{"compound": "RbMgBO₃", "space_group": "P6₃/mmc", "system": "point defect Si_B, 1 of 6 replaced", "method": "DFT (r2SCAN)", "computed width of the largest electronic gap close to E_F [eV]": 2.146, "computed electronic gap between occupied and empty levels [eV]": 2.146}
{"compound": "LiCuClBr(112̄0)", "space_group": "P3m1", "system": "9.7 Å slab", "method": "DFT (r2SCAN)", "valence band maximum below the vacuum level [eV]": 5.3}
{"compound": "MnCo₃(111)", "space_group": "Pm3̄m", "system": "3.9 Å slab", "method": "DFT-PBEsol", "remark": "doubtful", "average nearest-neighbor distance [Å]": 2.290, "distance between the top and bottom atomic planes of the slab [Å]": 1.894, "closest atom–atom distance [Å]": 2.290}
{"compound": "MnVO4", "space_group": "Cmmm", "system": "(100) surface, 12.6 Å film", "method": "RPBE", "vacuum work function [eV]": 6.3}
{"compound": "wurtzite AlN(112̄0)", "space_group": "P6₃mc", "system": "7.8 Å slab", "method": "HSE06@PBE", "computed bandgap [eV]": 4.0, "experiment": "bulk AlN (wurtzite, P63mc): band gap 6.2 eV (300 K, direct)"}
{"compound": "zinc-blende SiC(110)", "system": "H-terminated 9.2 Å slab", "method": "WC", "computed bandgap [eV]": 1.9, "experiment": "bulk SiC (3C, F-43m): band gap 2.4 eV (300 K)"}
{"compound": "GaAlNAs", "space_group": "P3m1", "system": "(11-20) surface, 5.3 Å film", "method": "DFT-PBEsol", "specific surface energy [J/m^2]": 0.5}
{"compound": "Be2MnCo", "space_group": "Fm-3m", "system": "Ru substituting for Co, 1 in 8", "method": "DFT-PBEsol", "density of states within about 0.4 eV of the Fermi energy [states/eV per atom]": 0.468, "spin polarization near E_F [%]": -30.47, "net μ_spin per cell [Bohr magnetons]": 25, "maximum atom-resolved spin moment [Bohr magnetons]": 2.536}
{"compound": "Ti₃W₃C₅", "space_group": "Cm", "system": "point defect Hf_Ti (site 1 of 2), 1 of 9 replaced", "method": "DFT-PBEsol", "density of states within about 0.4 eV of the Fermi energy [states/eV per atom]": 0.355}
{"compound": "In2GaAlO6", "space_group": "R3", "method": "PBE+D3", "computed width of the largest electronic gap close to E_F [eV]": 1.951, "computed electronic gap between occupied and empty levels [eV]": 1.951}
{"compound": "MgCdSe2", "space_group": "I-42d", "system": "(110) surface, 12.7 Å film", "method": "PBE+D3", "valence band maximum below the vacuum level [eV]": 6.0}
{"compound": "FeB-type YNi(010)", "system": "6.1 Å slab", "method": "DFT-PBEsol", "vacuum work function [eV]": 3.5}
{"compound": "MgSn₃O₄", "space_group": "Amm2", "system": "atomically thin sheet, number of layers: 2", "method": "PBEsol+D3", "computed bandgap [eV]": 1.4}
{"compound": "InGaAsP(112̄0)", "space_group": "P3m1", "system": "6.2 Å slab", "method": "r2SCAN+D4", "valence band maximum below the vacuum level [eV]": 5.6}
{"compound": "BiSb₃Se₂Te₄", "space_group": "Cm", "system": "atomically thin sheet, number of layers: 2", "method": "HSE06@PBE", "computed bandgap [eV]": 0.6}
{"compound": "MgCdZn2Te4", "space_group": "P-4m2", "system": "neutral Cd-on-Te antisite (next to 2 Cd and 2 Zn), 32-atom cell, from the pure elements", "method": "DFT-PBE", "defect formation enthalpy ΔH_f [eV]": 2.9}
{"compound": "HfSnO₄", "space_group": "Cmmm", "method": "DFT-PBE", "average volume per atom [Å³/atom]": 13}
{"compound": "1T-PtSe₂", "method": "PBE+D3(BJ)", "enthalpy of formation [eV per atom]": -0.4}
{"compound": "GaAl₂PAs₂(010)", "space_group": "Imm2", "system": "6.0 Å slab", "method": "GLLB-SC", "computed bandgap [eV]": 1.3}
{"compound": "HfZrO₄", "space_group": "Pc", "method": "DFT (r2SCAN)", "computed bandgap [eV]": 4.4}
{"compound": "MgZnSe₂(112̄0)", "space_group": "P3m1", "system": "4.1 Å slab", "method": "DFT-PBE", "average nearest-neighbor distance [Å]": 2.443, "distance between the top and bottom atomic planes of the slab [Å]": 2.548, "closest atom–atom distance [Å]": 2.397}
{"compound": "Ca₃CdC₄O₁₂", "space_group": "P1̄", "method": "MACE-MPA-0 (machine-learned potential)", "Voigt–Reuss–Hill shear modulus [GPa]": 29.87, "Hill-averaged Young's modulus [GPa]": 79.12, "highest Γ-point phonon frequency of the simulation cell [cm⁻¹]": 1487, "Voigt-Reuss-Hill Poisson ratio ν_VRH": 0.324, "longitudinal sound speed in the polycrystalline material [km s⁻¹]": 6.111, "aggregate shear-wave velocity V_S [km s⁻¹]": 3.116}
{"compound": "Hf₄S₃Te₅", "system": "atomically thin sheet", "method": "DFT-PBE", "vacuum work function [eV]": 4.8}
{"compound": "InAlGa2As2Sb2", "space_group": "Pm", "method": "PET-OMAD-S (machine-learned potential)", "average volume per atom [Å³/atom]": 27}